Computed values

compound; system; method; remark; result
a-HfO2 slab with 6.7 surface OH per nm²; "reaction O-H* + HfCp(NMe2)3 → O-Hf(C5H5)(NMe2)2* + HNMe2 (HfCp(NMe2)3 = (cyclopentadienyl)tris(dimethylamido)hafnium) at a full inhibitor layer of 1,2,4-triazole (bound by triazole + OH* → C2H2N3* + H2O; 4.2 per nm²), slab cell with a surface area of 1.19 nm²"; rev-vdW-DF2//r2SCAN+rVV10; "not checked against measurements; a surface atom is drawn up, over an unknown barrier; from a constrained structure, not a true saddle; one patch of a glass that a learned potential made"; "transition-state energy relative to the separated reactants 1.63 eV; surface reaction barrier starting from the adsorbed state 2.43 eV; change in transition-state energy on inhibition, inhibited minus uninhibited, most favourable site on each surface 3.03 eV"
clean TiN(100); "reaction [C8H17S]* + Ru(tmm)(CO)3 → [C8H17S]Ru(tmm)(CO)2* + CO (Ru(tmm)(CO)3 = tricarbonyl(trimethylenemethane)ruthenium) at a full inhibitor layer of 1-octanethiol (bound by OctSH → C8H17S* + ½ H2; 5.6 per nm²), A = 1.78 nm², P = 10 Pa"; transition-state theory on optB88-vdW//r2SCAN+rVV10; "not checked against measurements; a structure isn't fully relaxed; from a constrained structure, not a true saddle; with estimated vibrations"; log10(k/s⁻¹) from the adsorbed state at 250 °C -103.0